DFT results

At the TM level, P substituting for Se (next to 1 Bi and 3 In) in In2BiSe4 (Imma) (1 in 16) shows an electronic DOS in a window of about ±0.4 eV centered on the Fermi energy of 0.218 states/eV per atom.

At the PBEsol level, Fe substituting for Mn in Mn3Co (P63/mmc) (1 in 18) shows an electronic DOS in a window of about ±0.4 eV centered on the Fermi energy of 1.079 states/eV per atom.

At the LDA level, Pt$_3$Ti$_5$ (P6$_3$/mcm) shows an electronic DOS in a window of about ±0.4 eV centered on the Fermi energy of 1.219 states/eV per atom.

According to HSE06, an Al atom occupying a Mn lattice site in SnMnNa₂O₄ (P2/m) (on 1 of 4 sublattice sites) has an electronic DOS in a window of about ±0.4 eV centered on the Fermi energy of 0.049 states/eV per atom, a spin polarization near E$_F$ of -1.89 %, a net μ$_{spin}$ per cell of 14.89 μ_B and a largest on-site spin moment of 4.437 μ_B.